Computed values

1. LiC [Immm], -0.8% biaxial strain in the (001) plane: DFT-PBEsol longest distance from C to its first shell of neighbours 1.258 Å, strain normal to the (001) plane 0.286 %